{"compound": "tetragonal Mn9Be4Ga3", "space_group": "P4/mmm", "method": "r²SCAN", "theoretical density [g/cc]": 6.42, "cohesive energy E_c [eV per atom]": 3.41, "DOS at the Fermi level [per eV per atom]": 0.59}
{"compound": "La2Co3", "space_group": "P-3m1", "method": "PBE", "theoretical density [g/cc]": 6.45, "decomposition energy ΔE_d (compound minus competing phases) [meV per atom]": 44, "cohesive energy E_c [eV per atom]": 4.75, "DOS at the Fermi level [per eV per atom]": 1.44}
{"compound": "orthorhombic HfPtSi", "space_group": "Pnma", "method": "r²SCAN", "theoretical density [g/cc]": 13.89, "decomposition energy ΔE_d (compound minus competing phases) [meV per atom]": -97, "cohesive energy E_c [eV per atom]": 6.73, "DOS at the Fermi level [per eV per atom]": 0.07}
{"compound": "K3SbS3", "space_group": "P63", "method": "PBE", "theoretical density [g/cc]": 2.26, "decomposition energy ΔE_d (compound minus competing phases) [meV per atom]": 42, "cohesive energy E_c [eV per atom]": 3.03}
{"compound": "hexagonal SiP2O7", "space_group": "P6_3/mmc", "method": "PBE", "theoretical density [g/cc]": 2.56, "decomposition energy ΔE_d (compound minus competing phases) [meV per atom]": 39, "cohesive energy E_c [eV per atom]": 5.57, "experiment": "SiP2O7 (AIII, monoclinic, P21/c): density = 3.046 g/cm³ (single crystal, X-ray density, X-ray diffraction)"}
{"compound": "Cs2MgMn2Te4", "space_group": "P42/nnm", "method": "r²SCAN", "theoretical density [g/cc]": 4.60, "decomposition energy ΔE_d (compound minus competing phases) [meV per atom]": 34, "cohesive energy E_c [eV per atom]": 3.09}
{"compound": "orthorhombic NbO2", "space_group": "Immm", "method": "r2SCAN+D4", "theoretical density [g/cc]": 5.24, "decomposition energy ΔE_d (compound minus competing phases) [meV per atom]": 47, "experiment": "NbO2 (tetragonal, I41/a): density = 5.9 g/cm³ (theoretical density)"}
{"compound": "monoclinic PtClF", "space_group": "P2_1", "method": "r2SCAN+rVV10", "theoretical density [g/cc]": 7.49, "decomposition energy ΔE_d (compound minus competing phases) [meV per atom]": 51, "cohesive energy E_c [eV per atom]": 3.64}
{"compound": "hexagonal V4WGaC4", "space_group": "P-6m2", "method": "r²SCAN", "theoretical density [g/cc]": 8.05, "decomposition energy ΔE_d (compound minus competing phases) [meV per atom]": 6, "cohesive energy E_c [eV per atom]": 6.51, "DOS at the Fermi level [per eV per atom]": 0.33}
{"compound": "cubic ScNbRh2", "space_group": "Fm-3m", "method": "PBE", "theoretical density [g/cc]": 8.63, "decomposition energy ΔE_d (compound minus competing phases) [meV per atom]": 135, "cohesive energy E_c [eV per atom]": 6.22, "DOS at the Fermi level [per eV per atom]": 1.18}
{"compound": "orthorhombic Ca2Rh5B4", "space_group": "Fmmm", "method": "r²SCAN", "theoretical density [g/cc]": 7.08, "decomposition energy ΔE_d (compound minus competing phases) [meV per atom]": 4, "cohesive energy E_c [eV per atom]": 5.80, "DOS at the Fermi level [per eV per atom]": 0.38}
{"compound": "cubic Co6ZnGa", "space_group": "Fm-3m", "method": "r²SCAN", "theoretical density [g/cc]": 8.81, "decomposition energy ΔE_d (compound minus competing phases) [meV per atom]": 93, "cohesive energy E_c [eV per atom]": 4.05, "DOS at the Fermi level [per eV per atom]": 1.01}
{"compound": "Rb2KYF6", "space_group": "Fm-3m", "method": "PBE", "theoretical density [g/cc]": 3.23, "decomposition energy ΔE_d (compound minus competing phases) [meV per atom]": 29, "cohesive energy E_c [eV per atom]": 4.66}
{"compound": "CaPb2Br6", "space_group": "R-3m", "method": "r2SCAN+rVV10", "theoretical density [g/cc]": 5.05, "decomposition energy ΔE_d (compound minus competing phases) [meV per atom]": 28, "cohesive energy E_c [eV per atom]": 3.36}
{"compound": "orthorhombic CaTc2C2", "space_group": "Fddd", "method": "r²SCAN", "theoretical density [g/cc]": 6.30, "cohesive energy E_c [eV per atom]": 6.05, "DOS at the Fermi level [per eV per atom]": 0.58}
{"compound": "CoOsO4", "space_group": "Cmmm", "method": "r²SCAN", "theoretical density [g/cc]": 8.99, "decomposition energy ΔE_d (compound minus competing phases) [meV per atom]": -18, "cohesive energy E_c [eV per atom]": 5.24, "DOS at the Fermi level [per eV per atom]": 0.26}